First-principles data

Calculations on In₂TeO₆ (#58) with DFT-r2SCAN yield a rms displacement along one axis at 0 K (In) of 0.033 Å, a rms displacement along one axis at 0 K (Te) of 0.029 Å and a rms displacement along one axis at 0 K (O) of 0.055 Å.